Simulation summary

Crystal  Space group  Case  Theory  Remark  Result
amorphous LaAlO3  -  reaction Al-O + NH3 → Al-NH2 + H-O of one molecule with one Al-O bond, at one 1.76 Å bond picked as typical, with the attacked Al bonded to 4 O, and the leaving O to 2 Al and 1 La at angles of 120° and 134° to the bond  rev-vdW-DF2 on r2SCAN+rVV10 geometries  the same calculation in r2SCAN+rVV10 missed its lab check on reaction energies; a learned potential made the glass; other bonds change too; the search is unsure in glasses with a metal; the attacked bond doesn't fully break  product-state energy with the free molecule plus empty glass as the zero of energy (negative = more stable) 1.36 eV
the gas-phase ligand exchange WH(O)2Cl + BH3 → WH2(O)2 + BH2Cl  -  -  ωB97X-D3(BJ)  -  reacting W-Cl bond length in reactant 1 2.26 Å; Mayer bond order of the reacting W-Cl bond in the first reactant 1.08; W Hirshfeld charge (first reactant) 0.77 e; B–H interatomic distance for the bond undergoing reaction in the second reactant 1.20 Å; Mayer bond order of the reacting B-H bond in the second reactant 0.98; q(B) (Hirshfeld, second reactant) 0.18 e
single In adatom at an A step (with a square microfacet) of Cu(111)  -  -  r2SCAN+rVV10  -  minimum Cu distance at the step's foot 2.64 Å; Bader charge at the step's foot 0.34 e; unsigned Hirshfeld atomic spin moment at the foot of the step 0.00 Bohr magnetons
gas-phase reaction TaMe5 + H2S → TaMe4(SH) + CH4  -  -  transition-state theory on PBE0-D3(BJ)  not checked against measurements; the barrier from the reactants' complex may be much higher  log10(k′/s⁻¹), with k′ the pseudo-first-order rate constant at 100 Pa co-reactant and 200 °C -0.7; log10(k′/s⁻¹), with k′ the pseudo-first-order rate constant at 100 Pa co-reactant and 300 °C -0.3; log10(k′/s⁻¹), with k′ the pseudo-first-order rate constant at 100 Pa co-reactant and 400 °C 0.0
a-InGaZnO (In:Ga:Zn = 4:2:3)  -  O atom (bonded to 2 In and 1 Zn; 3.05 Å from the defect) at an O vacancy (charge +2; the missing O was bonded to 4 In; nearest metals In at 2.3 Å, In at 2.5 Å, In at 2.6 Å, Zn at 3.2 Å and In at 3.4 Å)  LAK on r2SCAN geometries  such values missed their lab check; a learned potential made the glass  ¹⁷O C_Q -4.04 MHz
monoclinic zirconium oxide  P2_1/c, No. 14  substitutional Cl impurity at the O site adjacent to a substitutional N impurity at the O site, charge -1, spin 1/2, on the O site with 4 Zr at a mean 2.21 Å and the O site with 3 Zr at a mean 2.09 Å, about C1 symmetry, nucleus: O with 4 Zr at 2.15 to 2.28 Å, 3.75 Å from the atom with the most spin  hybrid DFT (HSE06)  the sign means little, as η is near 1  oxygen-17 quadrupole coupling constant (QCC) -0.48 MHz; quadrupole asymmetry parameter 0.90
Ge(111) with a monolayer of H (one on each outermost Ge atom)  -  etch step (*Ge)Ge(OH)3 + H2O(g) → *GeH + Ge(OH)4(g) (H2O breaking the last Ge-Ge back bond), 1.25 nm² cell  RPBE//r2SCAN+rVV10  r2SCAN+rVV10 missed its lab check on barriers  E(TS) − E(adsorbed reactants) 1.68 eV; transition-state energy minus the sum of the isolated reactant energies 1.48 eV; reverse activation energy relative to the adsorbed products 1.19 eV
OH⁻-mediated Ga–As bond scission in the GaAs model cluster GaCl2(H2O)-AsH2 in water  -  3 further explicit waters, etchant at 1 mol/L, hydrolysis  r2SCAN-D4/SMD//B3LYP-D4  this method missed its lab check; includes the metal's uptake of water; the metal may hold too few waters  free energy of TS1 (forming Ga-O, breaking Ga-As) relative to isolated reactants at 25 °C 39.6 kJ mol⁻¹; free energy of intermediate INT relative to the separated reactants, cleaved bond and no new ligand other than water on the metal, 25 °C 13.8 kJ mol⁻¹